DFT results

The C–vacancy pair in diamond-cubic Ge (Fd-3m) (at the measured lattice, charge -3, spin 1/2, about Cs symmetry, nucleus: Ge with 1 C at 1.99 Å and 3 Ge at 2.49 to 2.51 Å, 1.99 Å from the atom with the most spin, mean of 3 alike) was studied in DD-PBE0 on HSE06 geometries (remark: the isotropic part lacks core polarization), where its ⁷³Ge Fermi contact hyperfine interaction equals 7.28 MHz and its ⁷³Ge dipolar hyperfine constant T (A∥ = a_iso + 2T) equals -0.22 MHz. Substitutional Mg on the Ge site in alpha-quartz GeO2 (charge +2, spin 2, about C1 symmetry, nucleus: Ge with 4 O at 1.72 to 1.82 Å, 3.42 Å from the atom with the most spin) was studied in PBEsol on HSE06 geometries (remark: a lower, rearranged state exists; the ground state is unsure; another electronic state than HSE06's; the isotropic part lacks core polarization), where its ⁷³Ge Fermi contact hyperfine interaction equals 4.46 MHz and its ⁷³Ge dipolar hyperfine constant T (A∥ = a_iso + 2T) equals 0.06 MHz.